PBE+D3 predicts that a freestanding sheet of BiTeCl in P6_3mc, hexagonal (1 monolayer) (remark: doubtful) has a VBM depth below vacuum of 5.93 eV.
PBE gives the (001) surface of ScAlO3 in C2/m (12.8 Å film) a VBM depth below vacuum of 6.05 eV.
r2SCAN+rVV10 predicts that alpha-CoNaO2(11-20) (slab thickness = 10.1 Å) has a VBM depth below vacuum of 3.68 eV.
r2SCAN+D3(BJ) gives a freestanding sheet of ordered GaSe0.5S0.5 in P6_3mc, hexagonal (1 monolayer) (remark: doubtful) a VBM depth below vacuum of 6.16 eV.
r2SCAN+rVV10 predicts that the (110) surface of yttrium scandium indium nitride (YScInN3) in I4mm, tetragonal (slab thickness = 7.0 Å) has a VBM depth below vacuum of 3.82 eV.
rev-vdW-DF2 gives a freestanding sheet of GeBiSbTe4 in P2/m, monoclinic (1 monolayer) a VBM depth below vacuum of 5.21 eV.
LDA predicts that ordered In0.6Ga0.4As(100) in I-4m2, tetragonal (slab thickness = 8.5 Å) has a VBM depth below vacuum of 4.94 eV.
When PbS (Fm-3m) is measured, the ionisation energy is 5 eV (photoemission threshold). HSE06@PBE gives the (001) surface of galena (PbS) (slab thickness = 5.9 Å) a VBM depth below vacuum of 4.89 eV.